First-principles data

Compound	Symmetry	Functional	Permittivity at 633 nm (ε1)	Permittivity at 633 nm (ε2)
SrPd2Bi2	C2/m, No. 12	r²SCAN+rVV10	-0.51	15